Calculated properties

Calculations on the (010) surface of LaGaOS2 [Pbcm] (ending in S over La) with r2SCAN meta-GGA yield a perpendicular relaxation of the outermost sulfur atoms away from the slab's central plane of 0.02 Å.

With r2SCAN+rVV10, we obtain for a SbSiSe3(0001) slab [#148] (3 Se termination above Si) a calculated electronic band gap of the surface of 0.73 eV.